formula, case, method, remark, binding energy (positive if bound) relative to 2 separate atoms of interstitial H 6.0 Å into the amorphous InGaZnO4 (Fermi level at the VBM of amorphous InGaZnO4) [eV], binding energy (positive if bound) relative to 2 separate atoms of interstitial H 6.0 Å into the amorphous InGaZnO4 (Fermi level at mid-gap of amorphous InGaZnO4) [eV]
O vacancy with 2 added H atoms near the amorphous SiO₂/amorphous InGaZnO₄ interface, "in the amorphous InGaZnO₄, 3.1 Å away from interface 2", r²SCAN, one site in one model; a lower structure may be missing; the passivant doesn't stay bonded at the defect; an unsure charge correction; not checked against measurements, -0.58, -0.58